Computed values

Q: What does ωB97M-V/SMD//B3LYP-D4 give for Si–O bond hydrolysis of SiH(SiH₃)₂–OH (Si cluster model) in water (3 further explicit waters, in pure water, associative path) (remark: this method missed its lab check)?
A: The electronic energy of the entrance-channel complex relative to the separated-reactant asymptote is -34.2 kJ mol⁻¹, the E_elec rel. to isolated reactants (TS1, Si-O formation, 2 × H transfer) is 45.4 kJ mol⁻¹, the electronic energy of the first intermediate (adduct) relative to the separated reactants is 37.7 kJ mol⁻¹, the electronic energy of the second saddle point (H transfer) relative to the separated-reactant asymptote is 39.7 kJ mol⁻¹, the electronic energy change on forming the second intermediate (an adduct) from the isolated reactants is 36.4 kJ mol⁻¹ and the electronic energy ΔE of the third TS (rupture of the Si–O bond) measured from the isolated reactants is 37.3 kJ mol⁻¹.

Task: estimate the r2SCAN ΔSCF on r2SCAN+rVV10 geometries result for a surface Zn atom (bonded to H and 3 O; 0.9 Å below the adsorbate-free surface's top heavy atom) beside the adsorbed product of the step SiH3* → SiH2* + H* (earlier: SiH3(NiPr2) dissociates at its bond to NiPr2) on bare wurtzite ZnO(10-10) surface (coverage 0.75 per nm²) (remark: its lab check passed, but had no case like this; its calibration, in a metal, may not carry over; the product may have lower forms).
Answer: Zn 2p3/2 core ionization energy (relative to the vacuum level of the surface with no adsorbate, calibrated using one experimental peak) 1026.64 eV

Task: estimate the HSE06 hybrid DFT result for a Ga–H defect pair (Ga_Si–Hᵢ) in zincblende Si₀.₅Ge₀.₅ (F-43m) (an ordered alloy, charge -1, spin 1/2, about Cs symmetry, nucleus: Si with 4 Ge at 2.39 to 2.40 Å, 8.23 Å from the atom with the most spin, mean of 2 alike) (remark: this charge is never the stable one; probably depends on the cell's size; the isotropic part lacks core polarization).
Answer: ²⁹Si Fermi contact term -28.1 MHz and axial component b of the ²⁹Si hyperfine tensor (A∥ = a + 2b) -1.17 MHz

Q: What does ωB97M-V/SMD//B3LYP-D4 give for the intermediate of water-mediated In-As bond cleavage in In(OH)₂(H₂O)-AsH₂ (InAs cluster model) in aqueous solution (2 further explicit waters, in pure water, hydrolysis; at this point: with the bond whole and no new group other than water on the metal)?
A: The In–As(leaving group) Wiberg bond index is 0.46, the IAO net charge q(In) of the central atom is 1.48 e and the net atomic charge of the leaving As from IAO population analysis is 0.28 e.

Task: estimate the PBEsol on HSE06 geometries result for a N–H defect pair (N_O–Hᵢ) in theta-aluminum(III) oxide (charge +1, spin 1/2, on the O site with 3 Al at a mean 1.79 Å, about C1 symmetry, nucleus: Al with 3 O at 1.72 to 1.85 Å and 1 N at 1.82 Å, 1.82 Å from the atom with the most spin) (remark: this charge is never the stable one).
Answer: ²⁷Al C_Q 12.9 MHz and local spin population from Voronoi analysis 0.006 electrons

Task: estimate the B3LYP-D4/C-PCM result for intermediate II of the aqueous-phase hydrolysis of Si–O in SiF₃–OSi(OH)₃ (SiO₂ cluster) (6 further explicit waters, in pure water, associative path; at this point: adduct).
Answer: distance between the central Si and the leaving O 1.646 angstrom

Task: estimate the r2SCAN meta-GGA result for an O atom (bonded to 2 In and 2 Ga; 3.95 Å from the defect) at interstitial H (charge +1; as a hydroxyl; nearest metals In at 2.5 Å, In at 2.7 Å, In at 2.7 Å, In at 2.8 Å and In at 2.9 Å) in amorphous In-Ga oxide (In:Ga = 2:1) (remark: not checked against measurements; a learned potential made the glass; without the cell's charged background, about 0.2 eV higher per unit of positive charge; with the core hole its sign may differ).
Answer: ΔE_B(O 1s, initial state) with respect to the pristine-film O average 0.63 eV and O 1s binding energy shift without final-state effects, relative to the same atom in the absence of the defect 0.17 eV

Task: estimate the r2SCAN+rVV10 result for the reaction CH3Cl(g) → CH3* + Cl* (dissociative adsorption) at two neighbouring atoms of a step's edge (bare Si and bare Si) on otherwise H-covered 4H-SiC(000-1) with bilayer steps (2.62 nm² cell) (remark: a structure isn't fully relaxed; its electronic state is in doubt).
Answer: zero-point vibrational contribution to the energy of reaction, with the separated reactants as the zero of energy and the product as the final state 0.06 eV